Computed values

formula; space group; case; functional; remark; result; measured
tetragonal TiCdO₂S; P4/mmm; -; DFT (PBEsol); -; density of states within about 0.2 eV of the Fermi energy 0.134 states/eV per atom; -
trigonal MnCdSe₂; P3̄m1; -; DFT (r2SCAN); not the ground state; maximum site-projected spin moment 4.436 Bohr magnetons; -
tetragonal AlIn₂As₃; I4̄m2; (110) in-plane biaxial strain of -3.6%, no out-of-plane cell relaxation; DFT (r2SCAN); -; "ΔE vs. the undeformed cell 33.16 meV atom⁻¹; mean in-plane stress σ_∥ (positive = tensile) -6.005 GPa"; -
Pb4SSe3; Pmm2; -; hybrid DFT (HSE06); -; calculated direct gap E_g,dir 0.783 eV; -
rhombohedral Al₁₅VLa₄; R3̄m; -; DFT (PBE); -; "cell length a 6.207 angstrom; unit-cell edge length c 37.27 angstrom"; -
CoCl2; -; sheet; DFT (LDA); without LO-TO splitting; top zone-centre optical mode 284 1/cm; -
trigonal Hf₂S₂SeTe; P3m1; +2.4% (0001) biaxial strain; rSCAN; -; calculated VBM–CBM gap 0.00 eV; -
cubic lithium antimonide (Li₃Sb); Fm3̄m; at the lattice parameters of Li₃Bi; vdW-DF-C09; -; "shear modulus (VRH average) 23.31 GPa; Young's modulus (Voigt–Reuss–Hill average) 53.45 GPa; C11 36.58 GPa; C12 19.50 GPa; C44 44.40 GPa"; -
B2 cobalt aluminide; Pm3̄m; uniaxially strained by +3% along [111]; EAM (force field); -; atomic volume 11.1 Å³ per atom; -
Cd4S2SeTe; Cm; +3% uniaxial strain along [010]; DFT (PBEsol); -; "ΔE vs. the undeformed cell 3.203 meV atom⁻¹; σ (uniaxial, tension positive) 1.285 GPa"; -
trigonal Ga₂S₂Se; P3̄m1; -; DFT (LDA); -; density of states within about 0.2 eV of the Fermi energy 0.454 states/eV per atom; -
rhombohedral Mg₂Hg₂BeTe₅; R3m; -; PBEsol+D3(BJ); -; atomic volume 30.2 Å³ per atom; -
orthorhombic TiHfSn₂O₆; Amm2; at the lattice parameters of Pb₂HfTiO₆; DFT (PBEsol); -; hole effective mass (harmonic mean over directions) 0.491 m₀; -
MgZnSi2As4; I-4; -3.6% uniaxial strain along [110], other dimensions held; DFT (PBEsol); -; m_e* 0.25 m₀; -
trigonal InCu₂ScO₄; P3̄m1; +1% (0001) biaxial strain; DFT (PBEsol); -; ε_zz (z normal to the (0001) plane) -0.592 %; -
monoclinic Sn₃MgO₄; Cm; uniaxially strained by +1.2% along [001]; SevenNet-l3i5+D3(BJ) (machine-learned potential); doubtful: it relaxed to a cell whose proportions differ from the given one's by over 8%; atomic volume 15.6 Å³ per atom; -
CuCo; P-3m1; -; DFT (PBEsol); -; total magnetic moment per atom 0.00 μB/atom; -
ScInAlGaN4; Imma; -0.8% biaxial strain in the (010) plane; DFT (PBEsol); -; m_e* 0.25 m₀; -
15R-zinc sulfide; -; -; mBJ; -; calculated direct gap E_g,dir 3.836 eV; ZnS (sphalerite, F-43m): band gap = 3.6 eV (at Γ)
monoclinic ordered In₀.₇₅Al₀.₂₅N; Cm; -; DFT (PBEsol); -; hole effective mass (harmonic mean over directions) 0.183 m₀; -
HfWSi2O8; C2/m; -; DFT (PBE); doubtful: it includes the strain energy of another functional's geometry; formation enthalpy -2.58 eV atom⁻¹; -
orthorhombic Ni₂Mn₂N; Cmmm; P = 12 GPa; optB88-vdW; -; "density of states within about 0.2 eV of the Fermi energy 0.753 states/eV per atom; spin polarisation in the vicinity of the Fermi level -26.03 %; maximum site-projected spin moment 2.494 Bohr magnetons"; -
orthorhombic CoSc₃C₄; Immm; +1% (001) biaxial strain; DFT (LDA); -; density of states within about 0.2 eV of the Fermi energy 0.413 states/eV per atom; -
tetragonal SnHfO₄; P4̄m2; P = 5 GPa; HSE06@PBE; -; calculated direct gap E_g,dir 3.825 eV; -
hexagonal VSeS; P6̄m2; at the lattice parameters of WSeS; DFT (r2SCAN); -; "density of states within about 0.4 eV of the Fermi energy 0.198 states/eV per atom; spin polarisation in the vicinity of the Fermi level -13.56 %; maximum site-projected spin moment 0.977 Bohr magnetons"; -
TiSnS2Se2; P2/m; -; DFT (LDA); -; density of states within about 0.2 eV of the Fermi energy 0.278 states/eV per atom; -
tetragonal Co₃Pd₂; I4/mmm; -; SevenNet-0 (machine-learned potential); -; C44 108.8 GPa; -
P-copper tungsten sulfide; -; +1.5% (001) biaxial strain; PBE+D3(BJ); -; atomic volume 21.4 Å³ per atom; -
rhombohedral GaLiNCl; R3m; -; DFT (LDA); -; calculated direct gap E_g,dir 2.263 eV; -
rhombohedral ordered GaAs₀.₄Sb₀.₆; R3m; uniaxially strained by +3% along [0001]; PET-OMAD-S (machine-learned potential); -; atomic volume 26.6 Å³ per atom; -
hexagonal ordered W₀.₈Mo₀.₂N; P6̄m2; -0.8% (0001) biaxial strain; DFT (PBEsol); doubtful; "density of states within about 0.2 eV of the Fermi energy 0.552 states/eV per atom; ΔE vs. the undeformed cell 2.852 meV atom⁻¹"; -
trigonal Zr₃SnPb₂O₉; P3̄m1; -; DFT (PBE); doubtful: it includes the strain energy of another functional's geometry; formation enthalpy -2.43 eV atom⁻¹; -